First-principles data

According to r2SCAN+rVV10, anatase TiO2(001) after O-to-Br exchange of 5.5 O atoms/nm² (2 Br per O removed), starting from the clean surface (1.28 nm^2 surface supercell) (remark: a rebuilt layer, which a real surface needn't reach; the starting surface has a lower form) has a mean Bader charge before the modification (lifted surface Ti bonded to 3 Br of the added atoms) of 2.29 e, a mean Bader charge after the modification (lifted surface Ti bonded to 3 Br of the added atoms) of 1.99 e, a mean length of the intact back bonds to O before the modification (lifted surface Ti bonded to 3 Br of the added atoms) of 1.839 Å and a mean length of the intact back bonds to O after the modification (lifted surface Ti bonded to 3 Br of the added atoms) of 1.790 Å. At the r2SCAN+rVV10 level, the clean TiO2-terminated tetragonal SrTiO3(001) surface after substitution of 7.4 O nm⁻² by 2 Cl each (1.21 nm^2 surface supercell) (remark: a rebuilt layer, which a real surface needn't reach) shows a mean Bader charge before the modification (surface Sr bonded to 2 Cl of the added atoms) of 1.62 e, a mean Bader charge after the modification (surface Sr bonded to 2 Cl of the added atoms) of 1.61 e, a mean length of the intact back bonds to O before the modification (surface Sr bonded to 2 Cl of the added atoms) of 2.697 Å and a mean length of the intact back bonds to O after the modification (surface Sr bonded to 2 Cl of the added atoms) of 2.694 Å. According to r2SCAN+rVV10, restructured a-Si3N4 bearing F and NH, with 3.4 HF nm⁻² adsorbed (1.16 nm^2 surface supercell) (remark: a rebuilt layer, which a real surface needn't reach; one patch of a glass that a learned potential made) has a mean Bader charge before the modification (surface N bonded to 1 H of the added atoms) of -2.38 e, a mean Bader charge after the modification (surface N bonded to 1 H of the added atoms) of -2.03 e, a mean length of the intact back bonds to Si before the modification (surface N bonded to 1 H of the added atoms) of 1.754 Å and a mean length of the intact back bonds to Si after the modification (surface N bonded to 1 H of the added atoms) of 1.725 Å. At the r2SCAN+rVV10 level, TiSi2(C54)(001), rearranged from the bare surface, at 0.6 adsorbed Br per nm² (1.57 nm^2 surface supercell) (remark: a rebuilt layer, which a real surface needn't reach) shows a mean Bader charge before the modification (surface Ti bonded to 1 Br of the added atoms) of 1.18 e, a mean Bader charge after the modification (surface Ti bonded to 1 Br of the added atoms) of 1.24 e, a mean length of the intact back bonds to Si, Ti before the modification (surface Ti bonded to 1 Br of the added atoms) of 2.643 Å and a mean length of the intact back bonds to Si, Ti after the modification (surface Ti bonded to 1 Br of the added atoms) of 2.680 Å.